α-quartz SiO2(0001) surface at a geminal hydroxyl coverage of 9.7 nm⁻², F atom (bonded to O of the surface; accepting an H bond from O) of reacted F2 (split into FHO (with OH from the slab, with no bond to the surface) and F (on Si)), surface coverage 0.70 nm⁻² / r2SCAN+rVV10 (remark: other products may be lower) / adsorbate–surface F–O bond length 1.44 angstrom / length of the hydrogen bond accepted from oxygen, measured between H and the acceptor 1.83 angstrom / height above the topmost non-hydrogen atom of the adsorbate-free surface 1.9 angstrom